{"formula": "cubic MnPd3Cu4", "sg": "Im-3m, No. 229", "xc": "r2SCAN", "theoretical energy gap [eV]": 0.00}
{"formula": "orthorhombic YFe10Si2", "sg": "Immm, No. 71", "xc": "r2SCAN", "theoretical energy gap [eV]": 0.00}
{"formula": "KNbOI4", "sg": "C2", "xc": "DD-r²SCANH with spin-orbit coupling", "theoretical energy gap [eV]": 1.70}
{"formula": "monoclinic Ba2YFeO5", "sg": "P2_1/c, No. 14", "xc": "HSE06", "theoretical energy gap [eV]": 4.39}
{"formula": "Hf3Zn3N", "sg": "Fd-3m", "xc": "HSE06", "theoretical energy gap [eV]": 0.00}
{"formula": "monoclinic AlF3", "sg": "C2/m, No. 12", "xc": "DD-RSH-CAM", "theoretical energy gap [eV]": 15.80, "lab value": "AlF3 (R-3c): band gap 11.0 eV (approximate value)"}
{"formula": "orthorhombic Tb2SnS5", "sg": "Pbam, No. 55", "xc": "HSE06", "remark": "4f levels left out", "theoretical energy gap [eV]": 0.93}
{"formula": "cubic PbPtSe", "sg": "P2_13, No. 198", "xc": "HSE06", "theoretical energy gap [eV]": 0.15}
{"formula": "triclinic Sr4Hf3TiO12", "sg": "P-1, No. 2", "xc": "DD-r²SCANH with spin-orbit coupling", "theoretical energy gap [eV]": 5.19}
{"formula": "triclinic Ba16TiSn7S32", "sg": "P1, No. 1", "xc": "DD-r²SCANH with spin-orbit coupling", "theoretical energy gap [eV]": 3.72}
{"formula": "monoclinic Pd5Sn7", "sg": "C2, No. 5", "xc": "r2SCAN", "theoretical energy gap [eV]": 0.00}
{"formula": "Ba3GeCl2", "sg": "C2/m", "xc": "HSE06", "theoretical energy gap [eV]": 0.36}
{"formula": "monoclinic Hg2CdI6", "sg": "C2/c, No. 15", "xc": "HSE06", "theoretical energy gap [eV]": 2.60}
{"formula": "orthorhombic Cu5Ge2", "sg": "Cmcm, No. 63", "xc": "revTPSS", "theoretical energy gap [eV]": 0.00}
{"formula": "orthorhombic Cu3TaTe2Se2", "sg": "Cmm2, No. 35", "xc": "HSEsol", "theoretical energy gap [eV]": 1.86}
{"formula": "tetragonal Ba2SrIn2O6", "sg": "I4/mmm, No. 139", "xc": "HSE06 with spin-orbit coupling", "theoretical energy gap [eV]": 2.20}